First-principles data

bixbyite indium sesquioxide [Ia-3, cubic], Mg substituting for In adjacent to Ti substituting for In, charge +1, spin 1/2, on the In site with 6 O at a mean 2.18 Å and the In site with 6 O at a mean 2.19 Å, about C1 symmetry, nucleus: In with 6 O at 2.10 to 2.48 Å, 4.6 Å from the atom with the most spin; r2SCAN on HSE06 geometries (remark: a lower, rearranged state exists); ¹¹⁵In nuclear quadrupole coupling constant -129 MHz; integrated spin magnetization in the atom's Voronoi volume 0.001 electrons
wurtzite GaN [P63mc], In on Ga's site next to a vacancy of Ga, charge 0, spin 3/2, about Cs symmetry, nucleus: In with 4 N at 2.06 to 2.15 Å, part of the defect, 3.22 Å from the atom with the most spin; HSE06; ¹¹⁵In nuclear quadrupole coupling constant -157 MHz; asymmetry parameter η 0.59; integrated spin magnetization in the atom's Voronoi volume -0.003 electrons; s contribution to the site's PAW-sphere spin magnetisation -0.003 electrons; p-orbital spin population in the atom's PAW sphere -0.002 electrons; d-orbital spin population in the atom's PAW sphere 0.002 electrons